First-principles data

Within r²SCAN+rVV10, the reaction O-H* + HfCl4 → O-HfCl3* + HCl (first ligand exchange) on hydroxylated monoclinic HfO2(-111), with 2.3 terminal OH, 2.3 bridging OH and 2.3 H2O per nm² (A_cell = 1.31 nm²) (remark: other bonds change too) is found to have an E_HOMO − E_vac of the slab after the reaction step with any gaseous product removed of -7.49 eV, an E_LUMO − E_vac of the slab after reaction, with any gaseous byproduct removed of -2.83 eV and a shift in the cell's dipole toward the vacuum after the step and purge of any gaseous product, referenced to the pre-step surface of -0.67 e Å. a Pca2_1 Hf0.5Zr0.5O2 (001) slab in vacuum (6 cation layers) (polar axis c, Hf and Zr in alternate planes, 1×2 cell, with 2 × (OH⁻ added on the positive face and H⁺ added on the negative face), doped with 1 N for O and 1 F for O per 53 Å² cell, dopants in the outermost cation layer at the polarization's negative face) was studied in LDA on r²SCAN+rVV10 geometries (remark: not checked against measurements), where its solution energy of nitrogen for host + HF + NH3 → N-doped host + H2O equals 0.085 eV per N. Within RPBE ΔSCF on r²SCAN+rVV10 geometries, an O atom (bonded to 3 Rh of the surface) of the adsorbed product of the step OMe* → O* + CH3* (earlier: OMe is adsorbed alone) on pristine rhodium (111) substrate (surface coverage 1.01 nm⁻²) (remark: not checked against measurements; the product may have lower forms) is found to have a core-level O 1s binding-energy shift (relative to O bonded to H and C in gaseous MeOH, after adding the adsorbate-free surface's work function) of -4.22 eV. Within optB88-vdW//rev-vdW-DF2, loss of SiH3 from adsorbed SiH3CH3, giving CH3* and SiH3*, on Si-terminated TaSi2(10-12) already carrying 3.9 N(CH3)2 per nm² (slab cell with a surface area of 1.53 nm²) (remark: the same calculation in rev-vdW-DF2 missed its lab check on clean surfaces' barriers; the layer rearranges into a higher form than its reference, and a lower one may exist; only an estimate, as no saddle converged; the clean surface's value is doubtful) is found to have a coverage-induced shift of the transition-state energy from its clean-surface value, both relative to the gas phase of 1.74 eV. A C atom (in C4H10N; bonded to 3 H and C; one of 3 alike) of the adsorbed product of the step SiH2(NHtBu)2 → SiH2(NHtBu)* + NHtBu* on bare (100) face of TiN (surface coverage 0.86 nm⁻²) was studied in PBEsol ΔSCF on r²SCAN+rVV10 geometries (remark: its lab check passed, but had no case like this; the program warned about the relaxation's electronic state; the product may have lower forms; the hole is probably overscreened in this small cell), where its C 1s BE (vs. EF, one-point calibration to experiment) equals 285.80 eV. The band of the bend of OH bonded to Si (mixed with the Si-O stretch of OH bonded to Si; motion of the slab's own bonds; the 3rd highest in wavenumber of 3 such; one mode per cell) at the reacting site after the step Ta-O-H* + HfCl4 → Ta-O-HfCl3* + HCl (earlier: TaCl5 binds at O-H and loses Cl as HCl, then H2O replaces the grafted group's Cl with OH, releasing HCl (four times)) on α-cristobalite SiO2(101) with 4.9 single silanols per nm² (1.6 nm² cell) was studied in r²SCAN+rVV10 (remark: not checked against measurements; the product may have lower forms), where its IIR per cell (E ⊥ surface) equals 52 km/mol. Within r²SCAN with a full core hole, an O atom (of a hydroxyl; neighbours Ga at 1.98 Å (which has 5 O), Ga at 2.10 Å (5 O), In at 2.14 Å (6 O); H at 1.005 Å; 1.01 Å from the defect) at interstitial H (charge +1; as a hydroxyl; nearest metals Ga at 2.5 Å, Ga at 2.6 Å, In at 2.7 Å, In at 2.8 Å and In at 2.9 Å) in amorphous In-Ga-O with In:Ga = 2:1 (1 eV broadening applied, energy calibrant: measured ZnO peak) (remark: such values missed their lab check; a learned potential made the glass) is found to have an O K-edge absorption onset at a cross section of 0.25 Mb of 533.94 eV, a spectral centroid Ec of the oxygen K-edge absorption in the range 528 to 548 eV of 539.99 eV, an oxygen K-edge absorption peak energy (1st of 3 peaks) of 535.6 eV, an O K-edge XAS peak position (peak 2 of 3) of 538.5 eV and an O K-edge XANES peak position (peak 3 of 3) of 541.4 eV. A C atom (in C9H24HfN3; bonded to 3 H and N; one of 3 alike) of the adsorbed product of the step O-H* + Hf(NEtMe)4 → O-Hf(NEtMe)3* + HNEtMe on hydroxylated monoclinic ZrO2(-111), with 2.3 terminal OH, 2.3 bridging OH and 2.3 H2O per nm² (coverage 0.75 per nm²) was studied in r²SCAN+rVV10 (remark: the product may have lower forms), where its shortest C–H bond length equals 1.09 Å, its maximum bond distance r_max(C–H) equals 1.10 Å, its d(C–N) equals 1.45 Å and its vertical distance above the highest heavy atom of the adsorbate-free surface equals 2.8 Å. Within r²SCAN molecular dynamics, one impact of a neutral 15 eV Ar atom on Cl-modified Si(100) (10.2 Cl nm⁻² added to the bare p(2×2) buckled-dimer reconstruction) (normal incidence, aimed 0.1 Å from the highest Si atom, on a line passing 1.85 Å from an Cl 1.0 Å above the top and 0.10 Å from an Si at the top, slab at 0 K) (remark: one trajectory, not a mean) is found to have an Ar projectile depth at deepest penetration (from the topmost host atom, positive downward) of -1.57 Å, a distance of closest approach between the projectile and any Cl atom of 2.25 Å, a distance of closest approach between the projectile and any Si atom of 1.79 Å, a highest recoil energy among the slab's silicon atoms of 2.49 eV and a highest recoil energy among the slab's chlorine atoms of 2.27 eV. A Li(Be) center in wurtzite beryllium oxide (total magnetic moment 2 μB for q = +1 and 1 μB for q = 0) was studied in HISS (remark: such values missed their lab check), where its effective vibrational energy ħΩ of the charge +1 state along the +1/0 configuration coordinate equals 87 meV, its E_rel (q = 0, from the q = +1 geometry) equals 1.58 eV, its Huang–Rhys factor in charge state 0, starting from the geometry of charge state +1 equals 15, its effective vibrational energy ħΩ of the charge 0 state along the +1/0 configuration coordinate equals 99 meV and its FWHM at 0 K of the luminescence from electron capture by a centre of charge +1 equals 0.89 eV. Within r²SCAN+rVV10, the reaction N-H* + Ta(NtBu)(NEt2)3 → N-Ta(NHtBu)(NEt2)3* (addition across a double bond) on β-Si3N4(0001) functionalized with 6.0 NH2 and 6.0 NH per square nanometer (A_cell = 1.50 nm²) (remark: so low a frequency is only rough) is found to have a lower limit on νi of the TS imaginary mode of 81 cm⁻¹. Within HSE06 ΔSCF on r²SCAN geometries, the La(Al)–Cu(i) center in α-aluminum oxide (charge +1, atom: Al with 6 O at 1.81 to 2.11 Å and 1 Cu at 2.17 Å, 2.2 Å from the defect) (remark: such values missed their lab check, which had only other elements) is found to have an Al 2p XPS chemical shift relative to the defect-free host of 0.27 eV. the loss of one H atom from adsorbed C2H6 to the Ir(100) surface, leaving C2H5* and H* was studied in RPBE//rev-vdW-DF2 (remark: the reactant is unbound in this method, so this means little), where its barrier height from the adsorbed reactant to the transition state equals 0.53 eV. Within r2SCAN, InAlP2 in the P-4m2 structure with 6.25% substitution of In by Cd (6.8×10²⁰ cm⁻³) (ordered alloy, neutral dopants in a periodic supercell, undoped r2SCAN lattice parameters, without SOC) (remark: not checked against measurements) is found to have a computed Eg (undoped host) of 1.919 eV. The Cu(Ga)–H(i) center in zinc blende gallium arsenide (total magnetic moment 1 μB for q = 0 and 0 μB for q = -1) was studied in HSE06 + one-dimensional multiphonon theory (remark: from an extrapolated curve; near or past the s-wave limit, so it only shows fast capture; such values missed their lab check badly, and real capture can be far faster), where its direct nonradiative multiphonon hole capture cross section at room temperature, initial charge state -1 equals 1.5e-13 cm², its direct nonradiative multiphonon hole capture cross section at T = 150 K, initial charge state -1 equals 1.2e-13 cm², its direct nonradiative multiphonon hole capture cross section at T = 450 K, initial charge state -1 equals 1.5e-13 cm², its direct multiphonon hole capture coefficient at room temperature for the defect in charge state -1 equals 2.3e-06 cm³/s and its Ea of the hole-capture cross-section σp(T) around 300 K (initial charge state q = -1) equals 0.00 eV. the loss of one H atom from adsorbed (CH3)2NNH2 to the Pt(111) surface, leaving CH3N(CH3)NH* and H* was studied in rev-vdW-DF2, where its N–H distance in the transition state, breaking bond equals 1.64 Å, its imaginary frequency of the transition state (magnitude, rigid slab) equals 560 cm⁻¹, its Q_ads^TS (Bader, net) equals 0.17 e and its zero-point vibrational energy correction to the forward reaction barrier equals -0.16 eV. the silylation channel of the gas-phase MoO2I2 + SiHCl3 reaction leading to MoO2(SiCl3)I + HI was studied in ωB97M-V//ωB97X-D3(BJ) (remark: not checked against measurements; a species has a lower, rearranged form), where its reaction enthalpy ΔHr (298 K) equals 112.0 kJ/mol, its ΔG of reaction at 100 °C and 1 bar equals 116.2 kJ/mol, its ΔG of reaction at 200 °C and 1 bar equals 118.4 kJ/mol, its ΔG of reaction at 300 °C and 1 bar equals 120.6 kJ/mol and its ΔG of reaction at 400 °C and 1 bar equals 122.8 kJ/mol. Within r²SCAN+rVV10, the etch step *RuO + *F → RuOF(g) (the Ru is an adatom, and takes F from the terrace) on Ru(10-10) with a terrace F coverage of 1.1 nm⁻² (0.92 nm² slab cell) (remark: not checked against measurements; its electronic state is in doubt; r2SCAN+rVV10's magnetism here may be an artefact) is found to have a reaction energy to the most stable adsorbed product state found of -0.39 eV. gaseous AlMe2(PH3)⁻ (in loosely held pieces, anion of: dimethyl(phosphine)aluminium) was studied in ωB97M-V//ωB97X-D3(BJ), where its multiplicity of the most stable spin state equals 1. Vacancy-assisted Zn migration in Ni2Al3 (space group P-3m1, No. 164) (occupying the Ni lattice site, associated with a missing Ni atom) was studied in optB86b-vdW on r²SCAN geometries (remark: the same calculation in r2SCAN missed its lab check; an upper bound), where its activation energy for diffusion with a frozen-in vacancy concentration equals 2.61 eV. the transition state of the gas-phase protolysis Ru(MeCp)2 + CH3OH → Ru(CH3O)(MeCp) + MeCpH (singlet path; MeCpH: 1-methylcyclopentadiene) was studied in ωB97X-D3(BJ), where its breaking Ru–C bond length equals 2.17 Å, its bond order (Mayer) of the Ru–C bond undergoing cleavage equals 1.38, its breaking H–O bond length equals 1.32 Å, its bond order (Mayer) of the H–O bond undergoing cleavage equals 0.32, its forming Ru–O bond length equals 2.09 Å and its forming-bond Ru-O Mayer BO equals 0.43. Within RPBE ΔSCF on r²SCAN+rVV10 geometries, an Al atom (in C2H6Al; bonded to 2 C, and to 3 Cu of the surface) of the adsorbed product of the step AlHMe2 → AlMe2* + H* on pristine copper (111) substrate (surface coverage 1.14 nm⁻²) (remark: not checked against measurements; the product may have lower forms) is found to have a core-level Al 2p3/2 binding-energy shift (relative to Al bonded to H and 2 C in gaseous AlHMe2, after adding the adsorbate-free surface's work function) of -2.62 eV. An O atom (bonded to 1 In, 1 Ga and 1 Zn; 3.52 Å from the defect) at interstitial H (charge +1; as a hydroxyl; nearest metals Ga at 2.4 Å, Zn at 2.5 Å, In at 2.9 Å, Zn at 3.0 Å and Ga at 3.3 Å) in a-InGaZnO4 obtained at a quenching rate of 3 K ps⁻¹ was studied in LAK on r²SCAN geometries (remark: such values missed their lab check; a learned potential made the glass), where its ¹⁷O C_Q equals 4.57 MHz. B diffusion along the coincidence interface of Cu(111) with β-Si3N4(0001) (lattices matched 9:1 by surface cells, in-plane rotation 0°, Si3N4 lattice strained to fit by -0.3% and -0.3%) was studied in RPBE (remark: the same calculation in r2SCAN missed its lab check; an idealized interface), where its ΔE_seg (reference: most stable solute site in bulk Cu, negative = segregation favored) equals -0.89 eV.